Simulation summary

DFT-HSE06 gives Ni at the Hf position ($\mathrm{Ni_{Hf}}$) in baddeleyite-type hafnia (charge +1, spin 1/2, about C1 symmetry, nucleus: O with 1 Ni at 1.95 Å and 2 Hf at 2.37 to 2.40 Å, with the most spin) (remark: a lower, rearranged state exists; the ground state is unsure) a ¹⁷O principal hyperfine coupling constant (smallest in magnitude) of 64.6 MHz, a ¹⁷O principal hyperfine coupling constant (middle by magnitude) of 81.5 MHz, a ¹⁷O HFC principal value A$_{ii}$ (greatest in magnitude) of -320 MHz and a core-polarisation term of the isotropic ¹⁷O HFCC of 118 MHz. DFT-HSE06 predicts that an Ag interstitial ($\mathrm{Ag_{i}}$) in α-quartz silica (charge +2, spin 1/2, about C2 symmetry, nucleus: O with 2 Si at 1.64 to 1.66 Å and 1 Ag at 2.41 Å, 2.41 Å from the atom with the most spin, mean of 2 alike) has a ¹⁷O principal hyperfine coupling constant (smallest in magnitude) of -9.34 MHz, a ¹⁷O principal hyperfine coupling constant (middle by magnitude) of -9.39 MHz, a ¹⁷O HFC principal value A$_{ii}$ (greatest in magnitude) of -39.2 MHz and a core-polarisation term of the isotropic ¹⁷O HFCC of 7.85 MHz.